Computed values

| compound | symmetry | system | functional | remark | result |
|---|---|---|---|---|---|
| thallium copper zinc sulfide (TlCuZn₁₄S₁₆) | I4̄2m, No. 121 | (101)-oriented surface | DFT-r2SCAN | may be polar | surface energy σ 0.6 J/m² |
| Be3In2Si6O18 | P6/mcc | - | DFT-r2SCAN | - | magnetic moment 0.0 μ_B/atom |